Simulation summary

| crystal | system | functional | lowest ω_opt(Γ) (< 0 if imaginary) [1/cm] |
|---|---|---|---|
| MoSeTe | isolated sheet, in-plane uniaxial ε = +1.5%, ⊥ shortest lattice translation | PBE | 132.3 |